First-principles data

formula  system  theory  remark  result
amorphous In-Ga-Zn oxide (In:Ga:Zn = 3:2:1)  In atom (bonded to 6 O at 2.07 to 2.29 Å) (the lower in coupling of 2 such), defect-free, quenched sample 5  HSE06 on r2SCAN geometries  such values missed their lab check, which had only other elements; a learned potential made the glass  quadrupole coupling C_Q of ¹¹⁵In -281 MHz
the gas-phase protolysis GeCl(NH2)3 + NH3 → Ge(NH2)4 + HCl  -  ωB97X-D3(BJ)  -  Ge-Cl distance (reacting bond in the first reactant) 2.18 Å; Ge-Cl Mayer bond order (reacting bond in the first reactant) 1.01; Hirshfeld charge on the Ge in the first reactant 0.52 e; H-N distance (reacting bond in the second reactant) 1.01 Å; H-N Mayer bond order (reacting bond in the second reactant) 1.00